Simulation summary

Bi2SnTe4 [R-3m] by SCAN+rVV10 => atomic volume 33.5 Å3/atom